Simulation summary

crystal; space group; theory; POP share of the total hole scattering rate at 600 K (pure crystal) [%]; ratio of the maximum p-type power factor along the best axis to the worst-axis power factor at the same carrier concentration (AMSET, 600 K); (S²σ)_max for hole doping along the highest-PF axis (AMSET, T = 600 K) [μW/(cm K²)]; p-type conductivity at p = 10¹⁹ cm⁻³ and 600 K (AMSET) [S/cm]; hole drift mobility μ computed using AMSET at a carrier density of 10¹⁹ cm⁻³ and 600 K [cm2/V·s]
anorpiment (As2S3); -; AMSET without the carriers' screening of phonons (r²SCAN's bands fitted to HSE06's, with spin-orbit coupling); 94; 2.3; 7.1; 11; 7
tetragonal ordered Mg0.25Zn0.75Te; I-42m; AMSET without the carriers' screening of phonons (r²SCAN's bands fitted to HSE06's, with spin-orbit coupling); 93; 1.1; 13.2; 36; 22
tetragonal ordered CuIn0.5Al0.5Te2; I-4; AMSET without the carriers' screening of phonons (r²SCAN's bands fitted to HSE06's, with spin-orbit coupling); 92; 1.0; 24.2; 82; 51
trigonal HfSe2; P-3m1; AMSET without the carriers' screening of phonons (r²SCAN's bands fitted to HSE06's, with spin-orbit coupling); 95; 1.6; 10.1; 29; 18
tetragonal Ag2BeSiTe4; I-4; AMSET without the carriers' screening of phonons (r²SCAN's bands fitted to HSE06's, with spin-orbit coupling); 92; 1.3; 20.8; 82; 51
cubic K3AsSe3; P2_13; AMSET without the carriers' screening of phonons (r²SCAN's bands fitted to HSE06's, with spin-orbit coupling); 97; 1.0; 0.3; 0.00; 0.0
monoclinic Cu2SiS3; -; AMSET without the carriers' screening of phonons (r²SCAN's bands fitted to HSE06's, with spin-orbit coupling); 92; 2.9; 32.0; 16; 10